First-principles data

When the (0001) surface of BaZnBe2O4 in P-62c is calculated with r2SCAN meta-GGA, the surface energy is 0.81 J/m².

When the (1 1 2) surface of monoclinic Sr2FeSbO6 in P21/c is calculated with r2SCAN+U, the surface energy is 1.38 J/m².

When the (0 1 1) surface of orthorhombic Sr2BiO4 in Pbam is calculated with r2SCAN meta-GGA, the surface energy is 0.64 J/m².

When the (1 3 0) surface of orthorhombic ThSc4 in Cmmm is calculated with r2SCAN meta-GGA, the surface energy is 1.31 J/m².

When the (3 0 1) surface of tetragonal Rh8Ir in I4/mmm is calculated with r2SCAN meta-GGA, the surface energy is 2.30 J/m².

We ran r2SCAN meta-GGA on the (11-21) surface of trigonal Ti6O in P-31c and found that its surface energy is 2.26 J/m².

When the (0001) surface of Ti3CdC2 in P63/mmc is calculated with r2SCAN meta-GGA, the surface energy is 1.57 J/m².

When the (0 0 1) surface of monoclinic MgScAlO4 in P21/m is calculated with r2SCAN+rVV10, the surface energy is 0.78 J/m².

We ran r2SCAN meta-GGA on the (0 0 1) surface of orthorhombic Mg4Ti3O10 in Pbca and found that its surface energy is 1.17 J/m².

We ran r2SCAN+rVV10 on the (01-18) surface of rhombohedral GeSbTe3 in R3m and found that its surface energy is 0.34 J/m².

We ran r2SCAN meta-GGA on the (12-31) surface of hexagonal Ba2Au7In12 in P-6 and found that its surface energy is 0.59 J/m².

When the (1 1 0) surface of orthorhombic NiMnFeS4 in Imma is calculated with r2SCAN meta-GGA, the surface energy is 0.55 J/m².

We ran r2SCAN meta-GGA on the (1 1 0) surface of monoclinic Cs2HfTe3 in C2/c and found that its surface energy is 0.19 J/m².

We ran r2SCAN+rVV10 on the (100) surface of DyVO4 in I41/amd and found that its surface energy is 0.82 J/m².

When the (1 1 2) surface of orthorhombic Sr2Sn in Pnma is calculated with r2SCAN meta-GGA, the surface energy is 0.63 J/m².

We ran r2SCAN+U on the (120) surface of FeOF in P42/m and found that its surface energy is 0.60 J/m².

We ran r2SCAN+rVV10 on the (100) surface of LiGaO2 in Pna21 and found that its surface energy is 1.65 J/m².

When the (1 0 1) surface of orthorhombic Bi24O33(AsO4)2 in P222 is calculated with r2SCAN meta-GGA, the surface energy is 0.60 J/m².

We ran r2SCAN meta-GGA on the (1 1 4) surface of tetragonal CaPbTe2 in P4/mmm and found that its surface energy is 0.38 J/m².

When the (0001) surface of hexagonal Ca3CrS5 in P63/mcm is calculated with r2SCAN meta-GGA, the surface energy is 0.70 J/m².

When the (20-21) surface of BaPd3Sn2 in P6mm is calculated with r2SCAN meta-GGA, the surface energy is 0.73 J/m².

We ran r2SCAN+rVV10 on the (01-15) surface of rhombohedral SiTe in R3m and found that its surface energy is 0.39 J/m².

When the (1 0 0) surface of monoclinic Ca5Au2 in C2/c is calculated with r2SCAN meta-GGA, the surface energy is 0.57 J/m².

We ran r2SCAN+rVV10 on the (0 1 0) surface of monoclinic ZnBe2Se3 in Cc and found that its surface energy is 0.64 J/m².